Computed values

Compound  Symmetry  Case  Method  Remark  True interstitial energy above the ground-state configuration on a host lattice site [eV]
WN (tungsten mononitride)  Pm-3m  Os interstitial migration  r²SCAN  not checked against measurements; a lower, disordered structure isn't counted  0.25
CoSi$_{2}$ (cobalt disilicide)  Fm-3m  Cu interstitial migration  r²SCAN  not checked against measurements  0.38
Ta$_{4}$N$_{5}$  I4/m  Sb interstitial migration  r²SCAN  not checked against measurements; a lower, disordered structure isn't counted  0.79
TiSi$_{2}$ (titanium disilicide)  Fddd  Nb interstitial migration, axes a < b < c  optB86b-vdW on r2SCAN geometries  not checked against measurements  0.44
Pd$_{2}$Si (palladium silicide)  P-62m  Re interstitial migration  optB86b-vdW on r2SCAN geometries  not checked against measurements  0.06